Simulation summary

PET-OMat-S (machine-learned potential) predicts that Hg6S5Se [P31m] has a lowest zone-center optical phonon frequency (negative if imaginary) of 25.07 1/cm.
DFT-PBEsol predicts that monoclinic BaScCuTe3 [P21/m] has a Hill shear modulus of 22.05 GPa, a Hill-averaged Young's modulus of 55.85 GPa, a Poisson's ratio (Voigt–Reuss–Hill average) of 0.267, a speed of sound (longitudinal, polycrystalline) of 3.416 km/s, a transverse elastic wave velocity in the polycrystal of 1.926 km/s and a Debye temperature from elastic constants of 207.0 K.
DFT-HSE06 predicts that cubic MgHfIrIn [F-43m] has a me* of 0.91 m0.
TPSS predicts that hexagonal Mg3BAsO3 [P63/mmc] (remark: doubtful: it includes the strain energy of another functional's geometry) has a formation enthalpy of -1.95 eV/atom.
DFT-PBEsol predicts that trigonal MgHgZnSe3 [P3m1] (-1% biaxial strain parallel to (11-20)) has a calculated Eg (direct) of 0.233 eV.
DFT-r2SCAN predicts that cubic MgNiCuZn [F-43m] (pressurized to 7.5 GPa) has an electronic DOS in a window of about ±0.2 eV centered on the Fermi energy of 0.383 states/eV per atom and an average vF of 8.348 10⁵ m/s.
SCAN0 gives tetragonal Ga2AlSb3 [I-4m2] (ε_[100] = +2.4%, uniaxial) a calculated Eg of 1.35 eV.
DFT-r2SCAN gives MgZr3N [Pm-3m] an electronic DOS in a window of about ±0.2 eV centered on the Fermi energy of 0.448 states/eV per atom, a direction-averaged Drude plasma frequency of 3.725 eV and a mean ρ0 × λ over crystal directions of 16.57 10⁻¹⁶ Ω m².
DFT-PBEsol predicts that rhombohedral Rb2Cs2HgP2 [R-3m] (remark: doubtful) has an ε(0) of 9.1.
DFT-PBEsol predicts that tetragonal Sr2ZnGa3Al4 [P-4m2] (remark: without LO-TO splitting) has a highest-frequency Γ mode without LO–TO splitting of 319 1/cm.
revTPSS predicts that rhombohedral ordered Mg0.8Hg0.2S [R3m] (remark: doubtful: it includes the strain energy of another functional's geometry) has a formation enthalpy of -1.19 eV/atom.
WC gives trigonal GeSi2 [P3m1] an atomic volume of 21.0 Å^3/atom.
DFT-PBEsol gives orthorhombic MgSbAs [Pna21] a bulk modulus B of 38 GPa.
PET-MAD-S 1.6 (machine-learned potential) predicts that cubic Au3VTe4 [P-43m] (fixed Ag3VTe4 cell) has a lowest zone-center optical phonon frequency (negative if imaginary) of 38.84 1/cm.
MACE-MPA-0+D3(BJ) (machine-learned potential) gives In2LuAlSe6 [R3] a formation enthalpy of -0.89 eV/atom.
DFT-PBEsol gives rhombohedral ScBiSbInO6 [R3] (pressurized to 2 GPa) (remark: without LO-TO splitting) a highest-frequency Γ mode without LO–TO splitting of 651 1/cm.
DFT-PBEsol gives tetragonal CaNiSi3 [I4mm] a basal-plane ρλ of 13.65 10⁻¹⁶ Ω m², a ρλ product along [001] of 19.69 10⁻¹⁶ Ω m², a Poisson's ratio (Voigt–Reuss–Hill average) of 0.276, a speed of sound (longitudinal, polycrystalline) of 6.842 km/s, a transverse elastic wave velocity in the polycrystal of 3.807 km/s and a Debye temperature from elastic constants of 503.8 K.
LDA (VWN) predicts that tetragonal BaMgAlSn2 [I-4m2] ([001]–[100] shear strain: +1.5%) has an electronic DOS in a window of about ±0.2 eV centered on the Fermi energy of 0.410 states/eV per atom.
PET-OMat-S+D3(BJ) (machine-learned potential) predicts that monoclinic Li2AcGaSe3S [Cm] has an atomic volume of 22.1 Å^3/atom.
TASK gives CuAl3As2S2 [P-4m2] (remark: doubtful) a me* of 0.38 m0.
DFT-PBEsol gives tetragonal Ti2Mo2Pt [I4/mmm] a phonon-limited in-plane resistivity ρab at 300 K of 17.96 micro-ohm cm, a c-axis electron-phonon resistivity at 300 K of 31.43 micro-ohm cm, an electron-phonon coupling strength λ of 0.436 and an electron mean free path λ (300 K) of 7.569 nm.
DFT-HSE06 predicts that Mg2Zn4S2Te3Se [C2] (remark: doubtful: it includes the strain energy of another functional's geometry) has a mixing enthalpy with respect to Imm2 MgZn2SSe2 and Imm2 MgZn2STe2 of -0.099 meV per atom.
HSE06+D3 gives monoclinic BiSbTe2I2 [Pm] a calculated Eg of 1.49 eV.
DFT (LDA) predicts that rhombohedral In2Ga5N7 [R3m] has a me* of 0.10 m0.